CaYbNi<sub>4</sub> intermetallic [F-43m, No. 216] | DFT (r2SCAN) | magnetization M 0.17 μ_B/atom
Si2Se3 [R-3] | optB86b-vdW | magnetization M 0.00 μ_B/atom
TiTa<sub>2</sub>CN<sub>2</sub> [P6<sub>3</sub>/mmc, No. 194] | DFT (r2SCAN) | magnetization M 0.00 μ_B/atom
WP<sub>8</sub>O<sub>12</sub> [R-3m, No. 166] | DFT (r2SCAN) | magnetization M 0.00 μ_B/atom